DFT results

crystal & system & theory & remark & result \\
\hline
gas-phase reaction Al(EtCp)I2 → AlHI2 + cyclo[C(CHCH3)CHCHCHCH] & - & CCSD(T)//PBE0-D3(BJ) & not checked against measurements & ΔH$_{rxn}$ at 298 K 184.6 kJ/mol \\
Cl-transfer step from adsorbed AlHCl to the Mo(110) surface, AlHCl* → AlH* + Cl* & - & rev-vdW-DF2 & further bonds break past the saddle & aluminum-chlorine distance in the activated complex (bond being broken) 2.53 Å; imaginary frequency of the transition state (magnitude, rigid slab) 89 cm⁻¹; transition-state net Bader charge of the adsorbate -0.33 e; ΔZPE‡ (forward) -0.02 eV \\
amorphous InGaZnO4 (cooled at 3 K/ps) & Zn atom (bonded to 4 O at 1.95 to 2.08 Å), defect-free, quenched sample 8 & HSE06 on r²SCAN geometries & such values missed their lab check; a learned potential made the glass & nuclear quadrupole coupling constant C_Q of ⁶⁷Zn -16.5 MHz \\
clean C54-TiSi$_2$(001) & surface Ti atom (bonded to 10 Si; 2.2 Å below the surface's top heavy atom; one of 4 alike) & r²SCAN ΔSCF on r²SCAN+rVV10 geometries & its lab check passed, but had no case like this; the thin slab distorts; the surface is metastable, as it has a lower form; its calibration, in a metal, may not carry over & binding energy E$_b$ of the titanium 2p3/2 level with respect to the Fermi energy after calibration to one experimental line 453.35 eV \\
amorphous HfO$_2$ with 2.5 oxygen atoms per nm² of its clean surface exchanged for bromine at 2 Br per O & reaction O(surface) + 2 HBr(g) → 2 Br(surface) + H2O(g), 1.20 nm^2 surface supercell & HSE06//r²SCAN+rVV10 & not checked against measurements; a rebuilt layer, which a real surface needn't reach; one patch of a glass that a learned potential made & mean ΔE$_{rxn}$ from zero up to this coverage -1.64 eV; incremental reaction energy, averaged from 0.8 per nm² up to this coverage -1.18 eV \\
stack of two identically oriented PtSe$_2$ monolayers arranged as AbC AbC & site letters run upward through the stack, cations lowercase and anions uppercase & r²SCAN+rVV10 & not checked against measurements & VBM relative to the vacuum level above (at 0.21 of the way from Γ to K) -5.350 eV; VBM weight on layer 1 from the bottom 50 %; VBM weight on layer 2 from the bottom 50 %; CBM energy vs. the upper vacuum level (at 0.50 of Γ→M) -4.635 eV; share of the CBM partial charge density in layer 1 from the bottom 50 %; share of the CBM partial charge density in layer 2 from the bottom 50 % \\
AlN(0001) slab in which three of every four top aluminum atoms carry NH$_2$ and the fourth carries NH$_3$ & reaction N-H* + Hf(MeCp)2Me(OMe) → N-Hf(MeCp)2(OMe)* + CH4 (Hf(MeCp)2Me(OMe) = methoxo(methyl)bis(methylcyclopentadienyl)hafnium), 1.00 nm² supercell, gas pressure 10 Pa & transition-state theory on optB88-vdW//r²SCAN+rVV10 & not checked against measurements; the polar slab has an unscreened field & E$_a$,des of the gaseous product at 250 °C (Arrhenius) 0.22 eV; lg(k$_{des}$/s⁻¹) for gaseous product desorption, T = 250 °C 11.2 \\
gallium nitride (GaN) & N self-interstitial next to H at an interstitial site (N$_{i}$–H$_{i}$), charge 0, atom: Ga with 4 N at 1.86 to 1.94 Å, 2.8 Å from the defect & HSE06 ΔSCF on r²SCAN geometries & such values missed their lab check, which had only other elements & ΔE$_B$(Ga 2p) relative to the perfect crystal -0.29 eV \\
zinc oxide (ZnO) & In-on-Zn substitution (InZn), net charge +1 per defect, number density 1 x 10^20/cm^3, scattering by free charge carriers excluded & HSE06 (partly with r²SCAN force constants) + T-matrix and Boltzmann transport & the same calculation in r2SCAN missed its lab check on dopants that give free carriers; the defect's scattering is probably a little low & average inverse phonon lifetime due to defects at 1.5 THz 1.6 ns⁻¹; average inverse phonon lifetime due to defects at 2 THz 9.7 ns⁻¹; average inverse phonon lifetime due to defects at 3 THz 38 ns⁻¹; average inverse phonon lifetime due to defects at 4 THz 23 ns⁻¹ \\
B_Si in RhSi(011) (MnP type, Si termination, depth 1.4 Å) & cell edges b₀ < a₀ < c₀ & rev-vdW-DF2 & this method missed its lab check on pure metals & formation energy of substitutional B at the Si site relative to BH$_3$(g) − 3/2 H$_2$(g) and Si(s) 0.72 eV; segregation energy E$_{seg}$ with respect to the same type of site at a depth of 4.2 Å (negative if this site is favoured) -0.06 eV \\
aluminum and scandium co-doped monoclinic HfO$_2$ (P21/c) on 6.25% and 6.25% of cation sites respectively, with 3.12% of O sites vacant for charge compensation & fully relaxed, single Hf$_{28}$Al$_2$Sc$_2$O$_{62}$ SQS & PBEsol & not checked against measurements & min(a$_{pc}$, b$_{pc}$, c$_{pc}$) 5.104 Å; intermediate pseudocubic lattice parameter 5.138 Å; longest cell edge in the pseudocubic setting 5.246 Å \\
isolated neutral Os–Os diatomic system & ΔE = E$_{pair}$ − ΣE_atom, lowest electronic state identified & scalar-relativistic MP2 & not checked against measurements; lacks spin-orbit coupling, which matters here & E$_{int}$ at R = 1.1 Å 175.2 eV; E$_{int}$ at R = 1.2 Å 104.3 eV; E$_{int}$ at R = 1.3 Å 60.55 eV; E$_{int}$ at R = 1.4 Å 33.48 eV \\